hafnium zirconate [Pc], tungsten-for-hafnium substitution next to an aluminum-for-hafnium substitution, ordered phase of the alloy, minimum-energy defect configuration at each q
functional: HSE06 hybrid DFT
remark: the supercell may bias an open shell's anisotropy; it may have changed its form; not checked against measurements
transition level above the valence band top at +2% biaxial strain in the (001) plane (+1/0): 3.451 eV